When a Ga atom (bonded to 4 O; 2.95 Å from the defect) at interstitial H (charge -1; as H on metal; nearest metals Ga at 1.6 Å, Ga at 1.7 Å, Ga at 2.8 Å, Ga at 3.0 Å and Ga at 3.1 Å) in amorphous Ga-Zn mixed oxide with a molar Ga-to-Zn ratio of 5:1 is calculated with LAK on r²SCAN geometries (remark: such values missed their lab check; a learned potential made the glass; usually not the lowest form at this charge; the sign means little, as η is near 1), the quadrupole coupling C_Q of ⁷¹Ga is -10.1 MHz. We ran r2SCAN on a Ga atom (neighbours O at 1.81, 1.85, 1.87 and 1.88 Å; nearest metal Ga at 2.79 Å; 3.96 Å from the defect) at an O vacancy (charge +2; the missing O was bonded to 1 In and 2 Ga; nearest metals In at 2.2 Å, Ga at 2.4 Å, Ga at 2.8 Å, Ga at 2.9 Å and Zn at 3.0 Å) in amorphous In-Ga-Zn oxide (In:Ga:Zn = 1:3:2) (remark: such values missed their lab check; a learned potential made the glass) and found that its quadrupole coupling C_Q of ⁷¹Ga is -22.4 MHz and its field-gradient asymmetry η is 0.27. We ran HSE06 on r²SCAN geometries on a Ga atom (bonded to 5 O; 3.06 Å from the defect) at interstitial H (charge +1; as a hydroxyl; nearest metals Ga at 2.5 Å, In at 2.6 Å, Ga at 2.6 Å, Ga at 2.7 Å and In at 2.8 Å) in amorphous In-Ga oxide (In:Ga = 1:5) (remark: such values missed their lab check; a learned potential made the glass) and found that its quadrupole coupling C_Q of ⁷¹Ga is 22.1 MHz. When a Ga atom (bonded to 4 O at 1.82 to 1.90 Å) (the 2nd highest in coupling of 4 such) in amorphous Ga-Zn oxide (Ga:Zn = 2:1) (defect-free, quenched sample 7) is calculated with r2SCAN (remark: such values missed their lab check; a learned potential made the glass), the quadrupole coupling C_Q of ⁷¹Ga is 15.4 MHz and the field-gradient asymmetry η is 0.20. We ran HSE06 on r²SCAN geometries on a Ga atom (bonded to 4 O; 3.94 Å from the defect) at interstitial H (charge -1; as a hydroxyl; nearest metals Ga at 2.4 Å, Ga at 2.5 Å, Ga at 2.7 Å, Ga at 2.9 Å and Ga at 3.2 Å) in am-Ga2O3 (remark: such values missed their lab check; a learned potential made the glass; metals trap two of the electrons; includes a lasting rearrangement of the glass) and found that its quadrupole coupling C_Q of ⁷¹Ga is 28.5 MHz. We ran HSE06 on r²SCAN geometries on a Ga atom (bonded to 4 O at 1.81 to 1.91 Å) in a-InGaZnO (In:Ga:Zn = 3:2:1) (melt-quench model no. 8, without defects) (remark: such values missed their lab check; a learned potential made the glass) and found that its quadrupole coupling C_Q of ⁷¹Ga is 22.3 MHz. When a Ga atom (bonded to 4 O; 3.55 Å from the defect) at an O vacancy (charge +2; the missing O was bonded to 2 Ga and 1 Zn; nearest metals Zn at 2.3 Å, Ga at 2.9 Å, Ga at 2.9 Å, Zn at 3.0 Å and Zn at 3.2 Å) in amorphous Ga-Zn mixed oxide with a molar Ga-to-Zn ratio of 1:5 is calculated with HSE06 on r²SCAN geometries (remark: such values missed their lab check; a learned potential made the glass; includes a lasting rearrangement of the glass), the quadrupole coupling C_Q of ⁷¹Ga is 12.3 MHz. We ran r2SCAN on a Ga atom (bonded to 5 O; 3.26 Å from the defect) at interstitial H (charge -1; as a hydroxyl; nearest metals Ga at 2.5 Å, In at 2.6 Å, In at 2.6 Å, Ga at 2.6 Å and In at 3.1 Å) in a-InGaZnO (In:Ga:Zn = 3:1:1) (remark: such values missed their lab check; a learned potential made the glass; metals trap two of the electrons, and in HSE06 such forms are almost never as stable as charge +1) and found that its quadrupole coupling C_Q of ⁷¹Ga is -23.5 MHz and its field-gradient asymmetry η is 0.27. When a Ga atom (bonded to 4 O; 2.79 Å from the defect) at an O vacancy holding two H (charge +2; as one H on metal and a hydroxyl; the missing O was bonded to 3 Ga; nearest metals Ga at 1.8 Å, Ga at 2.3 Å, Ga at 2.7 Å, Ga at 3.0 Å and Ga at 3.0 Å) in amorphous In-Ga mixed oxide with a molar In-to-Ga ratio of 1:2 is calculated with r2SCAN (remark: such values missed their lab check; a learned potential made the glass), the quadrupole coupling C_Q of ⁷¹Ga is -19.5 MHz and the field-gradient asymmetry η is 0.81. We ran LAK on r²SCAN geometries on a Ga atom (bonded to 4 O; 3.33 Å from the defect) at an O vacancy holding one H (charge +1; as H on metal; the missing O was bonded to 1 In, 2 Ga and 1 Zn; nearest metals Ga at 1.8 Å, Zn at 2.1 Å, Ga at 2.3 Å, In at 2.4 Å and Ga at 3.5 Å) in a-InGaZnO (In:Ga:Zn = 1:4:1) (remark: such values missed their lab check; a learned potential made the glass) and found that its quadrupole coupling C_Q of ⁷¹Ga is 14.3 MHz. We ran LAK on r²SCAN geometries on a Ga atom (bonded to 4 O; 3.57 Å from the defect) at an O vacancy (charge +2; the missing O was bonded to 3 In and 1 Zn; nearest metals In at 2.2 Å, In at 2.4 Å, In at 2.4 Å, Zn at 2.9 Å and Ga at 3.5 Å) in a-InGaZnO (In:Ga:Zn = 2:1:1) (remark: such values missed their lab check; a learned potential made the glass; includes a lasting rearrangement of the glass) and found that its quadrupole coupling C_Q of ⁷¹Ga is 19.0 MHz. We ran r2SCAN on a Ga atom (bonded to 4 O; to 5 O without the defect; 3.53 Å from the defect) at interstitial H (charge -1; as a hydroxyl; nearest metals In at 2.6 Å, Ga at 2.8 Å, In at 2.9 Å, Ga at 3.0 Å and In at 3.1 Å) in a-InGaZnO (In:Ga:Zn = 2:3:1) (remark: such values missed their lab check; a learned potential made the glass; metals trap two of the electrons, and in HSE06 such forms are almost never as stable as charge +1; includes a lasting rearrangement of the glass; the sign means little, as η is near 1) and found that its quadrupole coupling C_Q of ⁷¹Ga is -16.3 MHz and its field-gradient asymmetry η is 1. We ran r2SCAN on a Ga atom (bonded to 4 O at 1.81 to 1.89 Å) in a-InGaZnO (In:Ga:Zn = 1:3:6) (melt-quench model no. 6, without defects) (remark: such values missed their lab check; a learned potential made the glass) and found that its quadrupole coupling C_Q of ⁷¹Ga is 17.6 MHz and its field-gradient asymmetry η is 0.14. When a Ga atom (bonded to 4 O; 3.55 Å from the defect) at an O vacancy holding one H (charge -1; as H on metal; the missing O was bonded to 2 Ga and 2 Zn; nearest metals Ga at 1.6 Å, Zn at 1.7 Å, Zn at 2.0 Å, Ga at 2.5 Å and Zn at 3.4 Å) in a-InGaZnO4 model prepared by cooling at 3 K/ps is calculated with HSE06 on r²SCAN geometries (remark: such values missed their lab check; a learned potential made the glass; it may ionize in a larger cell; metals trap two of the electrons, and in HSE06 such forms are almost never as stable as charge +1; the sign means little, as η is near 1), the quadrupole coupling C_Q of ⁷¹Ga is 6.7 MHz. When a Ga atom (bonded to 4 O at 1.78 to 1.89 Å) (the lower in coupling of 2 such) in amorphous Ga-Zn mixed oxide with a molar Ga-to-Zn ratio of 1:1 (melt-quench model no. 4, without defects) is calculated with HSE06 on r²SCAN geometries (remark: such values missed their lab check; a learned potential made the glass), the quadrupole coupling C_Q of ⁷¹Ga is -19.5 MHz. We ran r2SCAN on a Ga atom (bonded to 4 O; 3.42 Å from the defect) at an O vacancy holding one H (charge +1; as H on metal; the missing O was bonded to 3 In and 1 Zn; nearest metals In at 1.8 Å, Zn at 2.0 Å, In at 2.2 Å, Ga at 3.5 Å and Zn at 3.7 Å) in amorphous In-Ga-Zn oxide (In:Ga:Zn = 2:1:2) (remark: such values missed their lab check; a learned potential made the glass; includes a lasting rearrangement of the glass) and found that its quadrupole coupling C_Q of ⁷¹Ga is -8.9 MHz and its field-gradient asymmetry η is 0.75.